First-principles data

trigonal ZnMg₃O₄ in P3m1, (112̄0)-plane biaxial strain: -1.5% by PBEsol -> strain normal to the (11-20) plane 1.676 %
trigonal HgCdMgSe₃ in P3m1, (112̄0)-plane biaxial strain: -1.6% by r2SCAN -> strain normal to the (11-20) plane 1.631 %
trigonal InRh₃Fe₂ in P3̄m1, (112̄0)-plane biaxial strain: +1% by PBEsol -> strain normal to the (11-20) plane -0.949 %
Ti3GeO8 in P3m1, +2% biaxial strain in the (11-20) plane by PBEsol -> strain normal to the (11-20) plane -2.678 %
hexagonal Ru₆MoW in P6̄m2, (112̄0)-plane biaxial strain: -3% by PBE -> strain normal to the (11-20) plane 2.713 %
trigonal MoZrN₂ in P3̄m1, (112̄0)-plane biaxial strain: +2% by PBE -> strain normal to the (11-20) plane -1.335 %
trigonal Al₇Pt₃MoW in P312, (112̄0)-plane biaxial strain: -3% by r2SCAN -> strain normal to the (11-20) plane 3.421 %
rhombohedral CrTiC₂ in R3̄m, (112̄0)-plane biaxial strain: -0.8% by PBEsol -> strain normal to the (11-20) plane 0.499 %
trigonal AlInPSb in P3m1, (112̄0)-plane biaxial strain: +2.25% by PBEsol -> strain normal to the (11-20) plane -1.437 %
hexagonal In₂Mg₂O₅ in P6₃/mmc, (112̄0)-plane biaxial strain: +1% by r2SCAN -> strain normal to the (11-20) plane -1.007 %
trigonal Mg₃HgS₂Se₂ in P3m1, (112̄0)-plane biaxial strain: -3% by r2SCAN -> strain normal to the (11-20) plane 3.479 %
BeZn3S4 in P3m1, +2% biaxial strain in the (11-20) plane by r2SCAN -> strain normal to the (11-20) plane -1.452 %
trigonal GeSi₃C₃Sn in P3m1, (112̄0)-plane biaxial strain: -1.2% by PBE -> strain normal to the (11-20) plane 0.753 %
rhombohedral Al₂In₂PAs₃ in R3m, (112̄0)-plane biaxial strain: -0.8% by r2SCAN -> strain normal to the (11-20) plane 0.917 %
hexagonal GaLuO₃ in P6₃/mmc, (112̄0)-plane biaxial strain: -2.4% by PBE -> strain normal to the (11-20) plane 2.569 %
hexagonal SnTa₃S₆ in P6₃/mcm, (112̄0)-plane biaxial strain: -2% by PBEsol -> strain normal to the (11-20) plane 0.832 %
trigonal NiPdCo in P3m1, (112̄0)-plane biaxial strain: -1.5% by PBEsol -> strain normal to the (11-20) plane 1.307 %
hexagonal NbInC₂ in P6₃mc, (112̄0)-plane biaxial strain: +1.2% by PBEsol -> strain normal to the (11-20) plane -1.057 %
trigonal AlGaSb₂ in P3m1, (112̄0)-plane biaxial strain: -3% by PBE -> strain normal to the (11-20) plane 2.162 %
rhombohedral CoMnV₂As₂ in R3m, (112̄0)-plane biaxial strain: -3% by PBE -> strain normal to the (11-20) plane 2.549 %
trigonal Y₂O₂S, (112̄0)-plane biaxial strain: -1% by PBE -> strain normal to the (11-20) plane 0.822 %
trigonal TiTa₂C₃ in P3̄m1, (112̄0)-plane biaxial strain: -1.5% by PBE -> strain normal to the (11-20) plane 0.890 %
trigonal Hg₂Cd₄SSe₅ in P3m1, (112̄0)-plane biaxial strain: +0.8% by PBE -> strain normal to the (11-20) plane -0.861 %
Sn3C2Ge in P63mc, +3% biaxial strain in the (11-20) plane by PBEsol -> strain normal to the (11-20) plane -2.090 %
trigonal Sc₃YIn₄N₈ in P3m1, (112̄0)-plane biaxial strain: -1% by r2SCAN -> strain normal to the (11-20) plane 1.080 %
rhombohedral SnGe₄STe₄ in R3m, (112̄0)-plane biaxial strain: +0.75% by rev-vdW-DF2 -> strain normal to the (11-20) plane -0.376 %
wurtzite InSb in P6₃mc, (112̄0)-plane biaxial strain: -0.5% by PBE -> strain normal to the (11-20) plane 0.386 %
δ-Al₃Pd₂, (112̄0)-plane biaxial strain: -1.5% by PBEsol -> strain normal to the (11-20) plane 1.196 %
hexagonal Ni₄FeLa in P6̄m2, (112̄0)-plane biaxial strain: -1.2% by PBEsol -> strain normal to the (11-20) plane 1.254 %
hexagonal W₂MoN₃ in P6̄2c, (112̄0)-plane biaxial strain: +2% by PBEsol -> strain normal to the (11-20) plane -1.349 %
ZrBr3 in P63/mcm, +1.6% biaxial strain in the (11-20) plane by r2SCAN+D3(BJ) -> strain normal to the (11-20) plane -0.662 %
trigonal HgCdSe₂ in P3m1, (112̄0)-plane biaxial strain: -3% by PBEsol -> strain normal to the (11-20) plane 3.676 %